Computed values

Q: What does PBEsol ΔSCF on r2SCAN+rVV10 geometries give for a Br atom (bonded to Zn of the surface; accepting an H bond from S) of reacted HBr (split into Br (on Zn) and H (on S)) on bare zinc-blende ZnS(110) (coverage 0.82 per nm²) (remark: its lab check passed, but had no case like this; other products may be lower)?
A: The Br 3d5/2 binding energy (referenced to the vacuum level of the adsorbate-free surface, calibrated to one measured line) is 73.70 eV.

Task: estimate the RPBE ΔSCF on r2SCAN+rVV10 geometries result for a Br atom (bonded to Ti, and to 2 Ru of the surface; Br-Ti 2.61 Å, Br-surface Ru 2.60 to 2.75 Å) of intact adsorbed TiBr4 on Ru(0001) surface with a 1/4 ML p(2×2) oxygen adlayer in hcp hollow sites (adsorbed at an areal density of 0.99/nm²) (remark: its lab check passed, but had no case like this; partly dissociated, with a bond stretched by over 18%; at best metastable, as a reacted form is lower; a bond of the surface opens).
Answer: Br 3d5/2 core-level binding energy (CLBE, Fermi-level reference, aligned to one measured peak) 69.47 eV

Q: What does r2SCAN ΔSCF on HSE06 geometries give for an added Br atom (bonded to 1 Si at 2.20 Å; 3.1 Å into the amorphous Si3N4 from the interface) at a Si dangling bond (backed by three N) with added Br (charge 0; 2.6 Å into the amorphous Si3N4 from the interface) in a stack of SiO2 on Si3N4 (remark: atoms' shifts narrowly missed their lab check; one small model of the interface)?
A: The Br 3d5/2 peak position (binding energy, amorphous Si3N4 VBM at zero, calibrated to one experimental peak) is 68.89 eV.